formula	symmetry	system	theory	force from third-order IFCs as % of that from second-order IFCs at classical thermal displacements	four-phonon scattering as a percentage of all scattering of heat-carrying phonons	percentage contribution of tunneling to thermal conductivity
Ca3 Ge3 O12 Rh2	Ia-3d	at T = 300 K	DFT (r2SCAN)	15	3	12